Crystal, System, Theory, Remark, Activation barrier in the forward direction [eV], Reverse activation energy [eV]
an O vacancy near the interface of SiO2 on Si0.75Ge0.25(001) strained to Si, "0.9 Å into the Si0.75Ge0.25 from interface 1, total charge 0, reaction: among the atoms of Si-Si + NH3, a step that breaks N-H and forms Si-H", DFT-r2SCAN, one path at one site in one model; a more direct path may be much lower; not checked against measurements, 0.46, 0.87